First-principles data

| crystal | space group | system | method | calculated band gap [eV] |
|---|---|---|---|---|
| Ca1 Y3 | P-6m2, No. 187 | (11-20) slab, film 3.6 angstroms in thickness | HSE06 | 0.0 |
| La4 Mg3 Sc1 | - | thin (110)-oriented layer, thickness ≈ 11 Å | HSE06 | 0.0 |
| Al1 Ga3 Pt2 Sc2 | Cm, No. 8 | - | HSE06 | 0.0 |
| VHfTaC3 | I4mm | (110) surface, 8.8 Å film | HSE03 | 0.0 |
| Br4 K2 Sn1 | C2/m, No. 12 | - | PBEsol | 2.2 |
| K2 Pd1 S2 | Pbam, No. 55 | (100) slab, film 10.2 angstroms in thickness | HSE06 | 1.2 |
| Ag1 Sc1 Se2 | P212121, No. 19 | - | HSE12s | 1.8 |
| Fe4Co3 | R-3m | - | BEEF-vdW | 0.0 |
| Ba2UCuO6 | I4/m | (100) surface, 11.4 Å film | HSE06 | 2.8 |
| Np2 Se5 | P42/nmc, No. 137 | (001) slab, film 15.5 angstroms in thickness | rVV10 | 0.0 |
| Pd1 Pt3 W2 | Pmm2, No. 25 | (110) slab, film 4.5 angstroms in thickness | HSE06 | 0.0 |
| Br3 K1 Sr1 | Cmcm, No. 63 | - | HISS+SOC | 5.9 |